First-principles data

| formula | space group | theory | calculated E_gap [eV] |
|---|---|---|---|
| Pb5Ga3F19 | I4cm | HSE06 hybrid DFT | 6.23 |